distorted cubic TaN(100), bare, with adsorbed HF, coverage 0.65 per nm², reacted: split into F (on Ta) and H (on Ta), 1 F-H bond opened / vdW-DF2 (remark: the thin slab distorts; the surface is metastable, as it has a lower form) / shortest F(adsorbate)-Ta(surface) bond length: 1.94 Å